Calculations on the (001) surface of plutonium in #70 (10.5-Å-thick slab) with HSE yield an electronic density of states near the Fermi level (within about 0.2 eV) of 1.116 states/eV per atom. Calculations on the (10-10) surface of WCo in #194 (8.3-Å-thick slab) with HSE yield an electronic density of states near the Fermi level (within about 0.2 eV) of 0.465 states/eV per atom. With GGA-PBEsol, we obtain for a (010) film of Sc2NiAs (around 9 Å in thickness, indices relative to the ordered structure's axes, outermost Ni exchanged for Pd) an electronic density of states near the Fermi level (within about 0.2 eV) of 0.838 states/eV per atom, a spin polarization near EF of 5.50 % and a largest atomic spin magnetic moment of 0.184 Bohr magnetons. Calculations on tungsten semicarbide in #162 with r²SCAN+SOC yield an electronic density of states near the Fermi level (within about 0.2 eV) of 0.534 states/eV per atom. Calculations on YPtP in #187 with v2-sregTM yield an electronic density of states near the Fermi level (within about 0.2 eV) of 0.381 states/eV per atom and a ⟨vF⟩ of 5.416 10⁵ m/s. With GGA-PBEsol, we obtain for TiVInC in #186 an electronic density of states near the Fermi level (within about 0.2 eV) of 0.608 states/eV per atom, a Voigt–Reuss–Hill shear modulus of 94.66 GPa, an isotropic Young's modulus in the Voigt–Reuss–Hill (VRH) scheme of 232.2 GPa, a second-order elastic constant C11 of 252.1 GPa, a second-order elastic constant C12 of 49.94 GPa and a second-order elastic constant C13 of 104.3 GPa. With WC, we obtain for the (100) surface of Ba2ScO4 in #139 (8.3-Å-thick slab) an electronic density of states near the Fermi level (within about 0.2 eV) of 1.141 states/eV per atom. With HSE12, we obtain for NbV2Mo in #123 an electronic density of states near the Fermi level (within about 0.2 eV) of 1.037 states/eV per atom and a ⟨vF⟩ of 5.134 10⁵ m/s. Calculations on BaIrGa2 in #166 with DFT-LDA yield an electronic density of states near the Fermi level (within about 0.2 eV) of 0.688 states/eV per atom and a ⟨vF⟩ of 5.285 10⁵ m/s. With WC, we obtain for FeCo5Ni2 in I4/mmm an electronic density of states near the Fermi level (within about 0.2 eV) of 1.168 states/eV per atom, a spin polarization near EF of -74.24 % and a largest atomic spin magnetic moment of 2.585 Bohr magnetons. With r²SCAN, we obtain for CoPtCuAl5 in #99 an electronic density of states near the Fermi level (within about 0.2 eV) of 0.323 states/eV per atom, a spin polarization near EF of 10.76 % and a largest atomic spin magnetic moment of 0.867 Bohr magnetons. Calculations on NbWB in #63 with HSE yield an electronic density of states near the Fermi level (within about 0.2 eV) of 0.258 states/eV per atom. Calculations on a (110) film of MgMnRhPt (about 9 Å thick) with r²SCAN yield an electronic density of states near the Fermi level (within about 0.2 eV) of 0.491 states/eV per atom, a spin polarization near EF of 3.00 % and a largest atomic spin magnetic moment of 4.224 Bohr magnetons. With GGA-PBEsol, we obtain for the (11-20) surface of PdNi5 in #187 (3.8-Å-thick slab) an electronic density of states near the Fermi level (within about 0.2 eV) of 1.532 states/eV per atom, a spin polarization near EF of -74.74 % and a largest atomic spin magnetic moment of 0.876 Bohr magnetons. Calculations on the (001) surface of MgAgF4 in #14 (13.5-Å-thick slab) with r²SCAN yield an electronic density of states near the Fermi level (within about 0.2 eV) of 0.571 states/eV per atom. With LDA (VWN), we obtain for the (10-10) surface of Ta2Nb in P-3m1 (12.0 Å film) an electronic density of states near the Fermi level (within about 0.2 eV) of 1.484 states/eV per atom. With HSE12s, we obtain for the (11-20) surface of TaVB4 in #191 (9.1-Å-thick slab) an electronic density of states near the Fermi level (within about 0.2 eV) of 0.256 states/eV per atom. With HSE12, we obtain for the (110) surface of Sr2AgZn in #123 (8.2-Å-thick slab) (remark: doubtful) an electronic density of states near the Fermi level (within about 0.2 eV) of 0.582 states/eV per atom. With GGA-PBEsol, we obtain for a (100) film of Co2Pd2Ni5 (≈10-Å-thick layer, indices in the ordered crystal's lattice basis) an electronic density of states near the Fermi level (within about 0.2 eV) of 1.446 states/eV per atom, a spin polarization near EF of -77.79 % and a largest atomic spin magnetic moment of 2.092 Bohr magnetons. Calculations on the (100) surface of Nb8Sn in I4/mmm (9.8 Å film) with HSE yield an electronic density of states near the Fermi level (within about 0.2 eV) of 0.845 states/eV per atom. Calculations on the (110) surface of MgHfPtPd in #216 (4.6-Å-thick slab) with r²SCAN+SOC yield an electronic density of states near the Fermi level (within about 0.2 eV) of 0.632 states/eV per atom. Calculations on URh2Ge2 in P4/nmm with r²SCAN (remark: not the ground state) yield an electronic density of states near the Fermi level (within about 0.2 eV) of 0.838 states/eV per atom, a spin polarization near EF of 49.59 % and a largest atomic spin magnetic moment of 2.361 Bohr magnetons. Calculations on Sc5Sb4S in #139 with SOGGA yield an electronic density of states near the Fermi level (within about 0.2 eV) of 0.287 states/eV per atom. With GGA-PBEsol, we obtain for Co2Cu2Al in #139 an electronic density of states near the Fermi level (within about 0.2 eV) of 1.033 states/eV per atom, a spin polarization near EF of -59.82 % and a largest atomic spin magnetic moment of 0.658 Bohr magnetons.